DFT results

DFT (r2SCAN) predicts that Pd2Au3(001) in Cmcm has a work function of 5.29 eV.
DFT (r2SCAN) predicts that full-Heusler Co2FeGa(331) has a work function of 4.39 eV.
DFT (r2SCAN) predicts that Co2Ge(210) in Pnma has a work function of 4.72 eV.
r2SCAN+rVV10 gives AcAgBi2(111) in P4/nmm a work function of 3.78 eV.
DFT (r2SCAN) predicts that CaRu2Ga3(130) in Cmcm has a work function of 3.94 eV.
DFT (r2SCAN) predicts that Sc2Ni6B(111) in Fm-3m has a work function of 4.45 eV.
DFT (r2SCAN) gives Ti2ReB2(201) in P4/mbm a work function of 4.51 eV.
DFT (r2SCAN) predicts that SrPdIn3(102) in Pnma has a work function of 3.44 eV.